DFT results

Compound & Symmetry & Method & Mean Bader charge (K) [e] & Mean Bader charge (H) [e] & Mean Bader charge (C) [e] & Mean Bader charge (O) [e] \\
\hline
C16H12K2O6 & P21/c & r2SCAN+rVV10 & 0.88 & 0.05 & 0.32 & -1.26 \\